Calculated properties

formula  space group  system  functional  remark  result  experiment
Sr2LaAg2  P4/mbm  -  r²SCAN  -  mean Bader charge (Sr) 1.23 e; mean Bader charge (La) 0.48 e; mean Bader charge (Ag) -1.47 e  -
Th3PuN6  P-1  -  r²SCAN shifted to the HSE06 gap  -  refractive index at 589 nm (at 42° from c) 2.72; refractive index at 589 nm (at 29° from b) 3.06; refractive index at 589 nm (at 35° from a) 3.22  -
Y3RhIr2In2Sn  Amm2  -  r²SCAN  -  permittivity at 633 nm (ε1) 1.6; permittivity at 633 nm (ε2) 12  -
Ba4SrZn5  P4/mmm  -  r²SCAN  -  states at the Fermi level 0.70 per eV per atom  -
Zn2P2Se6  R-3  -  r²SCAN+rVV10  -  electron density of states mass 0.25 m_e; effective density of conduction states at 300 K 3.1e+18 per cm³; distance to the next conduction band 0.80 eV; hole mass 0.69 m_e; hole density of states mass 3.2 m_e; effective density of valence states at 300 K 1.4e+20 per cm³  -
Rh3Zn2Ga  P-3m1  -  r²SCAN  -  states at the Fermi level 0.33 per eV per atom  -
V2W3Al  C2/m  -  r²SCAN  -  nearest neighbours (V–V) 2.60 Å; nearest neighbours (V–W) 2.61 Å; nearest neighbours (W–Al) 2.67 Å  -
Ca2LaNi  Cmcm  -  r²SCAN  -  magnetic moment 0.12 μB per atom  -
C4H12Cl4S2Zr  Cc  -  r²SCAN+rVV10  -  electron effective mass 18.00 electron masses  -
Ba3Hf2S7  I4/mmm  -  r²SCAN+rVV10  -  gap slope with pressure -28.0 meV/GPa; calculated gap slope with log volume 1.94 eV; calculated least direct gap slope with log volume 2.69 eV; hydrostatic bulk modulus 69.4 GPa  -
PbCuVO4(OH)  Pnma  -  r²SCAN+U  -  sizes of spin moments (with spin-orbit coupling, Cu) 0.72 μB  -
Sn3S2Cl2  C2/m  -  r²SCAN+rVV10  -  mean Bader basin volume (Sn) 22.5 Å³; mean Bader basin volume (S) 29.3 Å³; mean Bader basin volume (Cl) 30.5 Å³  -
BaZr4(PO4)6  R-3  -  r²SCAN  -  electron mass (in the ab plane) 14 m_e; electron mass (along c) 6.0 m_e  -
NiCoCm2O6  R-3  -  r²SCAN+U  -  electron effective mass 1.30 electron masses  -
Fe3Pd4Cu2  C2/m  -  r²SCAN  -  mean Bader charge (Fe) 0.64 e; mean Bader charge (Pd) -0.46 e; mean Bader charge (Cu) -0.04 e  -
Cs3CrCl7  P2_1/c  -  r²SCAN+U+rVV10  -  resistivity times mean free path along worst axis 523 ×10⁻¹⁶ Ω m²; spin polarisation of current 99 %  -
MgHf3Rh4  R-3m  -  r²SCAN  elastically unstable  elastic constant (C11) 240 GPa; elastic constant (C12) 165 GPa; elastic constant (C13) 128 GPa; elastic constant (C33) 274 GPa; elastic constant (C44) 0.6 GPa; elastic constant (C14) -41.1 GPa  -
TiRhZn2  Pmmn  -  r²SCAN  -  electrons per atom (filled shells, Ti 3d) 3.1; band centre from the Fermi level (filled shells, Ti 3d) -2.02 eV; electrons per atom (filled shells, Rh 4d) 8.5; band centre from the Fermi level (filled shells, Rh 4d) -2.87 eV; electrons per atom (filled shells, Zn 3d) 9.9; band centre from the Fermi level (filled shells, Zn 3d) -7.52 eV  -
Y3ZnAl3Si2  P-62m  -  r²SCAN  -  mean Bader basin volume (Y) 15.8 Å³; mean Bader basin volume (Zn) 21.9 Å³; mean Bader basin volume (Al) 15.7 Å³; mean Bader basin volume (Si) 29.7 Å³  -
SOD-ZnO  -  -  r²SCAN  -  bulk over shear modulus 4.44; longitudinal sound speed 5.78 km/s; transverse sound speed 2.41 km/s; mean sound speed 2.72 km/s; Debye temperature 333 K; minimum lattice thermal conductivity 0.99 W/(m K)  ZnO (P63mc): Debye temperature = 419 K (298 K, from elastic constants, sound velocities); ZnO (hexagonal, point group 6mm, P63mc): longitudinal speed of sound = 6400 m/s, or 6.4 km/s (single crystal, extensional mode); ZnO (wurtzite, P63mc): transverse speed of sound = 2.833 km/s (single crystal, 293 K, Hill average from single-crystal constants, ultrasonic pulse)
Ni5(SeO3)4Cl2  P-1  -  r²SCAN+U  -  electrons per atom (filled shells, Ni 3d) 8.2; band centre from the valence band top (filled shells, Ni 3d) -2.74 eV; electrons per atom (filled shells, Se 4p) 2.1; band centre from the valence band top (filled shells, Se 4p) -5.15 eV; electrons per atom (filled shells, Cl 3p) 5.6; band centre from the valence band top (filled shells, Cl 3p) -1.63 eV  -
TiNi9Ga2  P4/mmm  -  r²SCAN  -  interband ε2 (0.5 eV) 43; interband ε2 (0.75 eV) 52; interband ε2 (1 eV) 56; interband ε2 (1.25 eV) 62; interband ε2 (1.5 eV) 58; interband ε2 (2 eV) 27  -
Rb3Ce2BiSe6  C2/m  -  r²SCAN+rVV10  -  elastic constant (C46) 10.7 GPa  -
Sc6Ni5Sn  Cmmm  Mössbauer hyperfine parameters of 119Sn  r²SCAN  -  isomer shift against CaSnO3 or SnO2 (Sn) 1.81 mm/s; quadrupole splitting (Sn) -0.14 mm/s; field gradient Vzz (Sn) 1.67 ×10²¹ V/m²; field gradient's asymmetry (Sn) 0.34  -